Within GGA-PBE, the (10-10) face of rhombohedral VNbC2 (space group R-3m, #166) (film thickness 4.4 Å) is found to have a surface energy of 3.34 J/m2. Within GGA-PBEsol, a neutral cadmium-on-antimony antisite defect (CdSb) (next to 3 Cd and 1 Sn) in rhombohedral CdSnSb2 (space group R3m, #160) (supercell of 28 atoms) is found to have a density of states within about 0.4 eV of the Fermi energy of 0.230 states/eV per atom.